Calculated properties

With LAK on r2SCAN geometries, we obtain for a Ga atom (bonded to 4 O; 2.66 Å from the defect) at an O vacancy holding two H (charge 0; as two H on metals; the missing O was bonded to 2 In and 1 Zn; nearest metals In at 2.0 Å, In at 2.1 Å, Zn at 2.2 Å, Ga at 2.9 Å and Zn at 3.3 Å) in amorphous InGaZnO4 quenched at 3 K/ps (remark: such values missed their lab check; a learned potential made the glass) a quadrupole coupling C_Q of ⁷¹Ga of 21.0 MHz.